Task: estimate the r2SCAN+rVV10 with HSE06 band edges result for SrF2 (111) on top of monoclinic HfZrO4 (001) [ferroelectric hafnia (100)].
Answer: ΔE_v (SrF2 relative to HfZrO4) -2.63 eV and ΔE_c (SrF2 relative to HfZrO4) 0.723 eV